Relaxed structures from a DFT study of these cases:
- bis(acetylacetonato)dicarbonylruthenium adsorbed on amorphous Si3N4 with 4.3 NH2 and 4.3 NH per nm²
- the reaction N-H* + Ru(acac)2(CO)2 → N-Ru(acac)(CO)2* + Hacac (Ru(acac)2(CO)2 = bis(acetylacetonato)dicarbonylruthenium) on amorphous Si3N4 with 4.3 NH2 and 4.3 NH per nm²
- the reaction Ru(acac)2(CO)2 → RuC12H14O6* (in which the surface's Si-N bond parts; Ru(acac)2(CO)2 = bis(acetylacetonato)dicarbonylruthenium) on amorphous Si3N4 with 4.3 NH2 and 4.3 NH per nm²
- the reaction Ru(acac)2(CO)2 → Ru(acac)2(CO)* + CO (Ru(acac)2(CO)2 = bis(acetylacetonato)dicarbonylruthenium) on amorphous Si3N4 with 4.3 NH2 and 4.3 NH per nm²

They can include metastable forms and reference structures, such as a clean host or a free molecule. Learned potentials proposed many of the starting structures, and made any amorphous part.

A slab (H56N92Si62), relaxed in r2SCAN+rVV10 with the first 78 atoms held:
210
Lattice="14.8504 0 0 -0.2059 15.6823 0 0 0 32.5" pbc="T T F"
H 13.02 4.703 6
H 5.492 12.544 6
H 11.577 2.737 6.169
H 2.224 5.796 6.18
H 4.048 10.578 6.169
H 9.546 13.637 6.18
H 4.895 0.087 6.398
H 6.408 2.757 6.418
H 12.217 7.928 6.398
H 13.73 10.598 6.418
H 0.223 4.558 6.589
H 7.545 12.399 6.589
H 4.157 3.87 6.727
H 11.479 11.711 6.727
H 0.017 7.137 6.786
H 7.34 14.978 6.786
Si 12.192 3.86 6.898
Si 4.664 11.701 6.898
H 9.923 7.277 7.009
H 2.395 15.118 7.009
H 13.265 0.943 7.179
H 5.736 8.784 7.179
N 12.342 7.451 7.282
N 4.814 15.292 7.282
H 1.965 1.413 7.474
N 8.97 2.868 7.483
N 0.587 4.529 7.536
Si 2.178 5.07 7.478
H 9.287 9.254 7.474
N 1.441 10.709 7.483
N 7.909 12.37 7.536
Si 9.501 12.911 7.478
N 3.631 4.099 7.553
H 8.647 6.42 7.608
H 5.314 6.986 7.606
N 10.953 11.94 7.553
H 1.118 14.262 7.608
H 12.636 14.827 7.606
Si 7.124 2.7 7.714
N 10.98 4.927 7.706
Si 14.446 10.541 7.714
N 3.452 12.768 7.706
N 5.484 6.014 7.828
N 12.807 13.855 7.828
Si 10.975 6.671 7.867
Si 13.918 7.426 7.882
Si 3.447 14.512 7.867
Si 6.389 15.267 7.882
N 8.33 5.551 8.019
N 0.802 13.392 8.019
N 13.073 3.293 8.275
N 5.545 11.134 8.275
N 2.119 1.667 8.433
Si 9.514 4.366 8.401
N 9.441 9.508 8.433
Si 1.986 12.207 8.401
N 6.909 1.189 8.522
Si 13.011 1.568 8.501
N 14.232 9.03 8.522
Si 5.483 9.409 8.501
Si 4.238 5.205 8.707
Si 11.56 13.046 8.707
Si 14.318 4.451 8.774
Si 6.811 5.541 8.783
N 2.79 6.118 8.839
Si 6.79 12.292 8.774
Si 14.133 13.382 8.783
N 10.112 13.959 8.839
Si 9.845 1.893 8.914
N 6.641 3.792 8.904
Si 2.317 9.735 8.914
N 13.963 11.633 8.904
N 11.346 1.037 8.985
N 3.818 8.878 8.985
N 14.023 6.166 9.137
N 6.495 14.007 9.137
N 10.729 7.092 9.543
N 3.201 14.934 9.543
Si 3.139 1.026 9.628
N 14.387 1.167 9.56
Si 0.962 2.192 9.616
Si 10.462 8.868 9.627
N 6.86 9.01 9.56
Si 8.285 10.035 9.617
N 9.862 3.389 9.786
Si 2.902 7.545 9.837
N 2.334 11.232 9.788
Si 10.224 15.387 9.838
N 9.027 0.708 9.889
N 1.5 8.549 9.89
N 4.622 1.684 9.999
Si 5.542 3.096 10.039
N 0.445 3.789 9.997
N 11.946 9.524 10.001
Si 12.866 10.937 10.04
N 7.772 11.632 9.996
Si 7.383 1.085 10.217
Si 14.705 8.926 10.217
N 4.678 4.535 10.343
N 6.418 6.387 10.316
N 12 12.375 10.344
N 13.743 14.226 10.317
N 2.148 1.867 10.808
Si 13.799 6.344 10.824
N 9.473 9.708 10.808
Si 6.27 14.185 10.823
Si 14.511 0.032 10.898
Si 6.985 7.874 10.896
N 6.788 2.483 11.094
Si 11.019 6.258 11.098
N 14.115 10.326 11.093
Si 3.493 14.101 11.101
N 6.358 0.112 11.253
N 12.508 5.329 11.277
N 13.682 7.954 11.256
N 4.979 13.165 11.269
Si 10.183 3.418 11.449
Si 5.721 5.37 11.51
N 3.517 7.37 11.458
Si 2.657 11.258 11.45
Si 13.042 13.211 11.511
N 10.84 15.212 11.458
Si 4.928 1.014 11.615
Si 0.701 4.337 11.622
N 0.391 5.972 11.594
N 8.425 7.313 11.618
Si 12.25 8.854 11.616
Si 8.028 12.183 11.62
N 7.715 13.817 11.591
N 0.896 15.152 11.62
N 9.946 5.096 11.743
N 11.712 2.664 11.824
N 4.182 10.504 11.835
N 2.423 12.936 11.759
N 11.079 7.666 12.149
N 3.546 15.514 12.141
N 2.307 4.33 12.241
N 9.632 12.171 12.24
N 13.685 0.746 12.265
Si 11.936 0.952 12.275
Si 2.692 2.664 12.261
N 6.161 8.588 12.265
Si 4.411 8.789 12.274
Si 10.014 10.504 12.263
Si 12.73 3.978 12.399
N 7.162 4.754 12.375
Si 8.519 5.783 12.421
Si 5.211 11.825 12.398
N 14.484 12.595 12.38
Si 0.989 13.626 12.428
N 9.082 2.643 12.503
Si 7.448 3.07 12.539
Si 3.102 5.923 12.537
H 0.547 6.462 12.469
N 1.557 10.488 12.512
Si -0.08 10.911 12.54
Si 10.425 13.768 12.541
H 7.854 14.304 12.47
N 4.342 2.338 12.584
N 14.397 3.46 12.583
N 11.664 10.178 12.584
N 6.873 11.305 12.579
Si 2.144 0.118 12.842
Si 9.464 7.954 12.844
N 4.753 5.663 12.9
N 12.076 13.505 12.899
Si 14.696 1.876 13.228
H 9.502 2.095 13.246
Si 7.168 9.723 13.223
H 1.971 9.913 13.237
N 1.623 1.705 13.317
N 8.944 9.542 13.317
H 4.801 2.594 13.451
H 12.118 10.422 13.458
H 5.081 5.165 13.715
H 12.405 13.019 13.721
N 2.12 6.487 13.822
N 9.46 14.326 13.835
N 11.323 0.948 13.905
N 9.006 6.629 13.878
N 3.815 8.759 13.912
N 1.471 14.482 13.881
N 6.754 2.506 14.032
N 12.199 4.501 13.956
H 11.825 5.434 14.036
N 14.079 10.343 14.034
N 4.788 12.418 13.958
H 3.874 12.832 14.072
H 6.872 1.521 14.239
H 2.218 7.419 14.196
H 9.509 15.272 14.179
H 14.243 9.37 14.264
H 11.595 0.138 14.449
H 11.657 1.771 14.398
H 1.68 5.824 14.439
H 4.097 7.922 14.414
H 4.22 9.541 14.419
H 8.946 13.68 14.411
H 9.597 6.215 14.584
H 2.037 14.104 14.627
H 12.774 4.256 14.748
N 14.068 1.792 14.837
H 7.055 3.037 14.84
N 6.524 9.659 14.832
H 14.333 10.907 14.836
H 5.037 11.842 14.75
H 13.835 0.852 15.129
H 6.405 8.712 15.172
H 14.708 2.176 15.522
H 7.121 10.143 15.493

A slab (C7H62N92O4RuSi62), relaxed in r2SCAN+rVV10 with the first 78 atoms held:
228
Lattice="14.8504 0 0 -0.2059 15.6823 0 0 0 32.5" pbc="T T F"
H 13.02 4.703 6
H 5.492 12.544 6
H 11.577 2.737 6.169
H 2.224 5.796 6.18
H 4.048 10.578 6.169
H 9.546 13.637 6.18
H 4.895 0.087 6.398
H 6.408 2.757 6.418
H 12.217 7.928 6.398
H 13.73 10.598 6.418
H 0.223 4.558 6.589
H 7.545 12.399 6.589
H 4.157 3.87 6.727
H 11.479 11.711 6.727
H 0.017 7.137 6.786
H 7.34 14.978 6.786
Si 12.192 3.86 6.898
Si 4.664 11.701 6.898
H 9.923 7.277 7.009
H 2.395 15.118 7.009
H 13.265 0.943 7.179
H 5.736 8.784 7.179
N 12.342 7.451 7.282
N 4.814 15.292 7.282
H 1.965 1.413 7.474
N 8.97 2.868 7.483
N 0.587 4.529 7.536
Si 2.178 5.07 7.478
H 9.287 9.254 7.474
N 1.441 10.709 7.483
N 7.909 12.37 7.536
Si 9.501 12.911 7.478
N 3.631 4.099 7.553
H 8.647 6.42 7.608
H 5.314 6.986 7.606
N 10.953 11.94 7.553
H 1.118 14.262 7.608
H 12.636 14.827 7.606
Si 7.124 2.7 7.714
N 10.98 4.927 7.706
Si 14.446 10.541 7.714
N 3.452 12.768 7.706
N 5.484 6.014 7.828
N 12.807 13.855 7.828
Si 10.975 6.671 7.867
Si 13.918 7.426 7.882
Si 3.447 14.512 7.867
Si 6.389 15.267 7.882
N 8.33 5.551 8.019
N 0.802 13.392 8.019
N 13.073 3.293 8.275
N 5.545 11.134 8.275
N 2.119 1.667 8.433
Si 9.514 4.366 8.401
N 9.441 9.508 8.433
Si 1.986 12.207 8.401
N 6.909 1.189 8.522
Si 13.011 1.568 8.501
N 14.232 9.03 8.522
Si 5.483 9.409 8.501
Si 4.238 5.205 8.707
Si 11.56 13.046 8.707
Si 14.318 4.451 8.774
Si 6.811 5.541 8.783
N 2.79 6.118 8.839
Si 6.79 12.292 8.774
Si 14.133 13.382 8.783
N 10.112 13.959 8.839
Si 9.845 1.893 8.914
N 6.641 3.792 8.904
Si 2.317 9.735 8.914
N 13.963 11.633 8.904
N 11.346 1.037 8.985
N 3.818 8.878 8.985
N 14.023 6.166 9.137
N 6.495 14.007 9.137
N 10.729 7.092 9.543
N 3.201 14.934 9.543
Si 3.138 1.026 9.627
N 14.387 1.171 9.56
Si 0.961 2.194 9.616
Si 10.462 8.869 9.629
N 6.86 9.008 9.56
Si 8.285 10.036 9.616
N 9.849 3.393 9.783
Si 2.904 7.546 9.833
N 2.33 11.231 9.785
Si 10.227 15.387 9.839
N 9.029 0.712 9.896
N 1.5 8.546 9.887
N 4.622 1.684 10.001
Si 5.543 3.095 10.041
N 0.446 3.795 10.002
N 11.946 9.526 10.005
Si 12.87 10.937 10.042
N 7.771 11.633 9.997
Si 7.382 1.087 10.217
Si 14.707 8.925 10.215
N 4.676 4.534 10.343
N 6.419 6.384 10.32
N 12.001 12.374 10.344
N 13.739 14.232 10.317
N 2.147 1.864 10.804
Si 13.804 6.341 10.826
N 9.472 9.709 10.808
Si 6.272 14.187 10.825
Si 14.515 0.038 10.905
Si 6.985 7.872 10.897
N 6.794 2.488 11.093
Si 11.024 6.259 11.106
N 14.122 10.323 11.089
Si 3.494 14.096 11.1
N 6.357 0.115 11.254
N 12.517 5.327 11.294
N 13.682 7.951 11.253
N 4.982 13.167 11.267
Si 10.168 3.412 11.44
Si 2.66 11.252 11.444
Si 5.715 5.368 11.515
N 3.52 7.366 11.451
Si 13.044 13.211 11.509
N 10.848 15.213 11.456
Si 4.922 1.008 11.615
Si 0.694 4.335 11.631
N 0.401 5.981 11.621
N 8.427 7.31 11.619
Si 12.253 8.855 11.619
Si 8.029 12.186 11.621
N 7.716 13.819 11.596
N 0.899 15.137 11.612
N 11.692 2.647 11.783
N 9.951 5.091 11.757
N 4.194 10.508 11.805
N 2.428 12.928 11.761
N 11.08 7.67 12.147
N 3.546 15.506 12.142
N 2.301 4.316 12.24
N 9.634 12.177 12.242
N 13.703 0.766 12.273
Si 11.956 0.947 12.271
Si 2.687 2.648 12.262
N 6.162 8.586 12.264
Si 4.413 8.796 12.268
Si 10.017 10.51 12.26
Si 12.714 3.936 12.378
N 7.158 4.756 12.386
Si 8.517 5.784 12.428
Si 5.214 11.822 12.389
N 14.482 12.585 12.377
Si 0.988 13.614 12.423
N 9.08 2.67 12.53
Si 7.435 3.07 12.548
Si 3.092 5.911 12.52
H 0.423 6.404 12.543
N 1.563 10.47 12.503
Si -0.073 10.901 12.54
Si 10.431 13.774 12.543
H 7.863 14.305 12.475
N 4.339 2.335 12.58
N 14.379 3.477 12.589
N 11.669 10.185 12.582
N 6.876 11.303 12.579
Si 2.14 0.103 12.836
Si 9.468 7.959 12.841
N 4.737 5.645 12.902
N 12.082 13.513 12.899
H 9.464 2.008 13.194
Si 7.171 9.721 13.224
H 2.006 9.933 13.244
N 1.619 1.68 13.305
Si 14.711 1.907 13.277
N 8.949 9.546 13.318
H 4.76 2.549 13.478
H 12.091 10.361 13.486
H 5.066 5.147 13.717
H 12.414 13.038 13.725
H 1.959 7.539 13.779
N 9.458 14.356 13.822
N 11.359 0.978 13.909
N 2.194 6.551 13.864
N 9.003 6.639 13.88
N 3.79 8.844 13.886
N 1.467 14.469 13.879
N 6.74 2.486 14.029
N 12.165 4.229 14
N 14.102 10.332 14.037
N 4.784 12.397 13.953
H 11.225 4.6 14.07
H 3.868 12.8 14.082
H 6.842 1.497 14.225
H 9.636 15.274 14.205
H 11.529 1.898 14.307
H 3.871 7.993 14.427
H 14.459 9.453 14.396
H 4.248 9.59 14.402
H 11.791 0.29 14.516
H 9.024 13.706 14.458
H 12.779 4.773 14.592
H 9.583 6.259 14.614
H 2.042 14.092 14.618
H 5.069 11.839 14.746
N 6.531 9.637 14.832
H 14.143 11.019 14.777
N 14.268 1.944 14.924
H 7.016 3.006 14.852
H 6.335 8.689 15.13
H 13.414 2.392 15.215
H 14.532 1.177 15.522
O 3.102 3.258 15.503
C 2.571 4.274 15.491
H 7.155 10.051 15.515
Ru 1.87 5.981 15.693
H 1.691 10.519 15.694
O 1.351 7.995 15.91
C 0.271 5.309 16.267
O 14.052 4.941 16.498
C 1.42 10.202 16.703
H 0.342 10.346 16.816
C 1.739 8.745 16.867
H 1.932 10.819 17.438
O 2.626 5.985 17.64
C 2.408 8.332 18.023
C 2.787 7.024 18.351
H 2.655 9.101 18.739
H 4.448 6.313 19.475
C 3.473 6.766 19.663
H 2.89 6.042 20.234
H 3.6 7.673 20.249

A slab (C7H62N92O4RuSi62), relaxed in r2SCAN+rVV10 with the first 78 atoms held:
228
Lattice="14.8504 0 0 -0.2059 15.6823 0 0 0 32.5" pbc="T T F"
H 13.02 4.703 6
H 5.492 12.544 6
H 11.577 2.737 6.169
H 2.224 5.796 6.18
H 4.048 10.578 6.169
H 9.546 13.637 6.18
H 4.895 0.087 6.398
H 6.408 2.757 6.418
H 12.217 7.928 6.398
H 13.73 10.598 6.418
H 0.223 4.558 6.589
H 7.545 12.399 6.589
H 4.157 3.87 6.727
H 11.479 11.711 6.727
H 0.017 7.137 6.786
H 7.34 14.978 6.786
Si 12.192 3.86 6.898
Si 4.664 11.701 6.898
H 9.923 7.277 7.009
H 2.395 15.118 7.009
H 13.265 0.943 7.178
H 5.736 8.784 7.178
N 12.342 7.451 7.282
N 4.814 15.292 7.282
H 1.965 1.413 7.474
N 8.97 2.868 7.483
N 0.587 4.529 7.536
Si 2.178 5.07 7.478
H 9.287 9.254 7.474
N 1.441 10.709 7.483
N 7.909 12.37 7.536
Si 9.501 12.911 7.478
N 3.631 4.099 7.553
H 8.647 6.42 7.608
H 5.314 6.986 7.606
N 10.953 11.94 7.553
H 1.118 14.262 7.608
H 12.636 14.827 7.606
Si 7.124 2.7 7.714
N 10.98 4.927 7.706
Si 14.446 10.541 7.714
N 3.452 12.768 7.706
N 5.484 6.014 7.828
N 12.807 13.855 7.828
Si 10.975 6.671 7.867
Si 13.918 7.426 7.882
Si 3.447 14.512 7.867
Si 6.389 15.267 7.882
N 8.33 5.551 8.019
N 0.802 13.392 8.019
N 13.073 3.293 8.275
N 5.545 11.134 8.275
N 2.119 1.667 8.433
Si 9.514 4.366 8.401
N 9.441 9.508 8.433
Si 1.986 12.207 8.401
N 6.909 1.189 8.522
Si 13.011 1.568 8.501
N 14.232 9.03 8.522
Si 5.483 9.41 8.501
Si 4.238 5.205 8.708
Si 11.56 13.046 8.708
Si 14.318 4.451 8.774
Si 6.811 5.541 8.783
N 2.79 6.118 8.839
Si 6.79 12.292 8.774
Si 14.133 13.382 8.783
N 10.112 13.959 8.839
Si 9.845 1.893 8.914
N 6.641 3.792 8.904
Si 2.317 9.734 8.914
N 13.964 11.633 8.904
N 11.346 1.037 8.985
N 3.818 8.878 8.985
N 14.023 6.166 9.137
N 6.495 14.007 9.137
N 10.729 7.092 9.543
N 3.201 14.934 9.543
Si 3.139 1.026 9.626
N 14.388 1.169 9.559
Si 0.961 2.195 9.616
Si 10.462 8.868 9.628
N 6.859 9.008 9.561
Si 8.284 10.033 9.616
N 9.861 3.39 9.786
Si 2.903 7.546 9.832
N 2.33 11.232 9.785
Si 10.224 15.386 9.837
N 9.027 0.707 9.887
N 1.499 8.546 9.886
N 4.623 1.683 9.998
Si 5.543 3.095 10.04
N 0.442 3.795 10.006
N 11.946 9.524 10.005
Si 12.869 10.936 10.041
N 7.77 11.631 9.996
Si 7.384 1.087 10.217
Si 14.706 8.926 10.215
N 4.675 4.533 10.342
N 6.417 6.384 10.319
N 12 12.373 10.344
N 13.741 14.226 10.315
N 2.148 1.865 10.803
Si 13.798 6.341 10.824
N 9.471 9.706 10.808
Si 6.27 14.188 10.822
Si 14.51 0.032 10.897
Si 6.981 7.872 10.899
N 6.793 2.487 11.091
Si 11.018 6.257 11.098
N 14.122 10.326 11.088
Si 3.493 14.101 11.101
N 6.359 0.114 11.254
N 12.507 5.326 11.274
N 13.682 7.952 11.253
N 4.98 13.17 11.268
Si 10.179 3.414 11.449
Si 2.658 11.258 11.444
Si 5.718 5.364 11.514
N 3.511 7.369 11.455
Si 13.041 13.21 11.51
N 10.838 15.209 11.456
Si 4.925 1.012 11.614
Si 0.69 4.329 11.638
N 0.384 5.974 11.638
N 8.422 7.311 11.622
Si 12.25 8.851 11.619
Si 8.028 12.182 11.619
N 7.715 13.816 11.592
N 0.895 15.148 11.616
N 9.945 5.095 11.746
N 11.709 2.663 11.822
N 4.191 10.512 11.809
N 2.424 12.934 11.76
N 11.078 7.664 12.15
N 3.545 15.512 12.143
N 2.304 4.323 12.233
N 9.631 12.17 12.239
N 13.684 0.743 12.262
Si 11.933 0.95 12.275
Si 2.691 2.656 12.256
N 6.155 8.587 12.266
Si 4.406 8.8 12.272
Si 10.014 10.504 12.261
Si 12.72 3.978 12.407
N 7.157 4.753 12.384
Si 8.516 5.781 12.425
Si 5.213 11.825 12.39
N 14.481 12.591 12.379
Si 0.987 13.623 12.425
N 9.079 2.64 12.504
Si 7.445 3.067 12.544
Si 3.094 5.915 12.521
N 1.562 10.475 12.502
Si -0.073 10.908 12.537
Si 10.424 13.768 12.54
H 7.854 14.306 12.469
N 4.342 2.339 12.576
N 14.387 3.461 12.602
H 0.383 6.386 12.565
N 11.666 10.18 12.583
N 6.875 11.303 12.579
Si 2.14 0.116 12.84
Si 9.463 7.954 12.845
N 4.739 5.647 12.899
N 12.075 13.508 12.898
Si 14.688 1.87 13.233
Si 7.166 9.72 13.223
N 1.615 1.7 13.307
H 9.505 2.105 13.254
N 8.945 9.542 13.319
H 2.006 9.951 13.252
H 4.771 2.556 13.469
H 12.097 10.374 13.479
H 5.075 5.162 13.718
H 12.402 13.024 13.721
H 1.899 7.5 13.81
N 9.464 14.319 13.841
N 11.316 0.942 13.902
N 2.212 6.534 13.891
N 9.003 6.631 13.88
N 3.776 8.848 13.886
N 1.466 14.479 13.879
N 6.751 2.497 14.031
N 12.19 4.508 13.955
H 11.7 5.387 14.019
N 14.099 10.341 14.034
N 4.788 12.407 13.954
H 3.872 12.814 14.077
H 9.498 15.268 14.18
H 6.888 1.52 14.259
H 11.588 0.125 14.437
H 11.681 1.751 14.398
H 3.841 7.995 14.424
H 14.424 9.442 14.369
H 4.235 9.588 14.408
H 8.922 13.677 14.394
H 9.579 6.224 14.603
H 2.039 14.103 14.621
H 5.057 11.839 14.745
N 14.038 1.765 14.825
H 6.986 3.054 14.841
H 12.772 4.338 14.759
N 6.524 9.64 14.832
H 14.184 11.012 14.786
H 6.337 8.691 15.133
H 13.918 0.815 15.152
O 3.39 3.276 15.449
H 14.555 2.279 15.527
C 2.805 4.263 15.456
H 7.145 10.062 15.513
Ru 1.971 5.901 15.71
O 1.254 7.836 16.004
H 1.194 10.417 16.212
C 0.455 5.061 16.274
O 14.298 4.542 16.501
H 14.529 9.795 16.86
C 0.752 9.871 17.049
C 1.344 8.493 17.094
O 2.754 5.909 17.645
H 0.913 10.422 17.972
C 1.945 8.061 18.28
C 2.624 6.855 18.484
H 1.934 8.755 19.107
H 4.343 6.347 19.63
C 3.296 6.601 19.803
H 2.832 5.736 20.279
H 3.233 7.457 20.47

A slab (H56N92Si62), relaxed in r2SCAN+rVV10 with the first 78 atoms held:
210
Lattice="14.8504 0 0 -0.2059 15.6823 0 0 0 32.5" pbc="T T F"
H 13.02 4.703 6
H 5.492 12.544 6
H 11.577 2.737 6.169
H 2.224 5.796 6.18
H 4.048 10.578 6.169
H 9.546 13.637 6.18
H 4.895 0.087 6.398
H 6.408 2.757 6.418
H 12.217 7.928 6.398
H 13.73 10.598 6.418
H 0.223 4.558 6.589
H 7.545 12.399 6.589
H 4.157 3.87 6.727
H 11.479 11.711 6.727
H 0.017 7.137 6.786
H 7.34 14.978 6.786
Si 12.192 3.86 6.898
Si 4.664 11.701 6.898
H 9.923 7.277 7.009
H 2.395 15.118 7.009
H 13.265 0.943 7.178
H 5.736 8.784 7.178
N 12.342 7.451 7.282
N 4.814 15.292 7.282
H 1.965 1.413 7.474
N 8.97 2.868 7.483
N 0.587 4.529 7.536
Si 2.178 5.07 7.478
H 9.287 9.254 7.474
N 1.441 10.709 7.483
N 7.909 12.37 7.536
Si 9.501 12.911 7.478
N 3.631 4.099 7.553
H 8.647 6.42 7.608
H 5.314 6.986 7.606
N 10.953 11.94 7.553
H 1.118 14.262 7.608
H 12.636 14.827 7.606
Si 7.124 2.7 7.714
N 10.98 4.927 7.706
Si 14.446 10.541 7.714
N 3.452 12.768 7.706
N 5.484 6.014 7.828
N 12.807 13.855 7.828
Si 10.975 6.671 7.867
Si 13.918 7.426 7.882
Si 3.447 14.512 7.867
Si 6.389 15.267 7.882
N 8.33 5.551 8.019
N 0.802 13.392 8.019
N 13.073 3.293 8.276
N 5.545 11.134 8.276
N 2.119 1.667 8.433
Si 9.514 4.366 8.401
N 9.441 9.508 8.433
Si 1.986 12.207 8.401
N 6.909 1.189 8.522
Si 13.011 1.568 8.501
N 14.232 9.03 8.522
Si 5.483 9.41 8.501
Si 4.238 5.205 8.708
Si 11.56 13.046 8.708
Si 14.318 4.451 8.774
Si 6.811 5.541 8.783
N 2.79 6.118 8.84
Si 6.79 12.292 8.774
Si 14.133 13.382 8.783
N 10.112 13.959 8.84
Si 9.845 1.893 8.914
N 6.641 3.792 8.904
Si 2.317 9.734 8.914
N 13.964 11.633 8.904
N 11.346 1.037 8.985
N 3.818 8.878 8.985
N 14.023 6.166 9.137
N 6.495 14.007 9.137
N 10.729 7.092 9.543
N 3.201 14.934 9.543
Si 3.139 1.027 9.627
N 14.388 1.168 9.56
Si 0.963 2.194 9.616
Si 10.461 8.868 9.627
N 6.86 9.007 9.558
Si 8.284 10.034 9.616
N 9.861 3.391 9.788
Si 2.903 7.546 9.838
N 2.329 11.232 9.786
Si 10.224 15.387 9.837
N 9.028 0.709 9.891
N 1.5 8.549 9.889
N 4.623 1.683 9.999
Si 5.543 3.096 10.04
N 0.449 3.791 9.996
N 11.946 9.525 9.998
Si 12.865 10.936 10.039
N 7.763 11.629 10.002
Si 7.382 1.084 10.216
Si 14.706 8.926 10.216
N 4.679 4.534 10.344
N 6.422 6.385 10.316
N 12 12.376 10.343
N 13.742 14.227 10.317
N 2.15 1.867 10.808
Si 13.799 6.344 10.823
N 9.472 9.709 10.806
Si 6.27 14.183 10.823
Si 14.515 0.032 10.896
Si 6.985 7.874 10.897
N 6.79 2.483 11.095
Si 11.023 6.26 11.101
N 14.112 10.324 11.093
Si 3.494 14.099 11.098
N 6.358 0.111 11.254
N 12.509 5.324 11.269
N 13.681 7.953 11.253
N 4.981 13.165 11.273
Si 2.654 11.256 11.446
Si 10.186 3.417 11.45
Si 5.722 5.37 11.511
N 3.521 7.371 11.458
Si 13.043 13.21 11.511
N 10.84 15.211 11.457
Si 4.927 1.013 11.614
Si 0.707 4.343 11.62
N 0.394 5.976 11.592
N 8.426 7.311 11.619
Si 12.251 8.855 11.614
Si 8.02 12.177 11.627
N 7.711 13.812 11.596
N 0.9 15.15 11.616
N 11.711 2.662 11.834
N 9.954 5.095 11.759
N 4.183 10.503 11.809
N 2.425 12.935 11.756
N 11.077 7.673 12.14
N 3.551 15.508 12.146
N 2.31 4.332 12.242
N 9.628 12.171 12.24
N 13.692 0.746 12.265
Si 11.942 0.948 12.273
Si 2.692 2.665 12.262
N 6.159 8.589 12.262
Si 4.409 8.795 12.273
Si 10.016 10.506 12.259
Si 12.74 3.984 12.398
N 7.165 4.753 12.378
Si 8.52 5.785 12.427
Si 5.199 11.812 12.398
N 14.485 12.594 12.376
Si 0.991 13.622 12.424
N 9.086 2.653 12.516
Si 7.448 3.069 12.54
Si 3.106 5.928 12.542
H 0.536 6.465 12.47
N 1.555 10.484 12.506
Si -0.08 10.909 12.539
Si 10.425 13.764 12.536
H 7.867 14.305 12.47
N 4.34 2.335 12.585
N 14.402 3.464 12.579
N 11.666 10.181 12.58
N 6.866 11.304 12.599
Si 2.143 0.115 12.842
Si 9.468 7.96 12.841
N 4.757 5.663 12.9
N 12.075 13.503 12.899
Si 14.697 1.883 13.223
H 9.496 2.06 13.229
Si 7.17 9.712 13.234
H 1.977 9.934 13.246
N 1.622 1.701 13.316
N 8.949 9.547 13.315
H 4.802 2.6 13.448
H 12.121 10.432 13.452
H 5.087 5.179 13.722
H 12.402 13.006 13.715
N 2.139 6.493 13.832
N 9.444 14.329 13.822
N 11.346 0.917 13.911
N 9 6.642 13.88
N 3.803 8.805 13.903
N 1.47 14.478 13.878
N 6.749 2.497 14.028
N 12.315 4.576 13.958
N 14.075 10.343 14.031
N 4.669 12.296 13.967
H 4.088 13.117 14.041
H 11.401 4.989 14.07
H 6.847 1.506 14.218
H 2.203 7.438 14.178
H 14.187 9.356 14.233
H 9.542 15.261 14.194
H 11.629 0.084 14.415
H 11.744 1.703 14.417
H 1.637 5.85 14.42
H 4.129 9.64 14.384
H 9 13.668 14.438
H 4.083 8.005 14.459
H 9.565 6.265 14.627
H 2.03 14.082 14.619
H 12.564 3.999 14.75
H 5.33 12.233 14.725
N 14.054 1.82 14.832
H 7.063 3.007 14.844
N 6.56 9.598 14.845
H 14.38 10.867 14.841
H 6.327 8.652 15.119
H 13.934 0.873 15.172
H 14.65 2.305 15.493
H 7.206 9.967 15.533
